At the GGA-PBEsol level, S1 Sb1 Sc1 Te2 [Cm, monoclinic] shows a mean Sc-site bond distance (CN = 6) of 2.917 Å.